First-principles data

HSE06 on r2SCAN geometries predicts that an O atom (bonded to 2 Ga and 1 Zn; 3.95 Å from the defect) at interstitial H (charge +1; as a hydroxyl; nearest metals Zn at 2.5 Å, In at 2.6 Å, Zn at 2.6 Å, Ga at 2.7 Å and Zn at 2.9 Å) in low-density amorphous structure of InGaZnO₄ at 5.53 grams per cubic centimetre (remark: such values missed their lab check; a learned potential made the glass; the structure isn't a minimum in HSE06; includes a lasting rearrangement of the glass) has an electric quadrupole coupling constant C_Q of the O-17 nucleus of 5.59 MHz.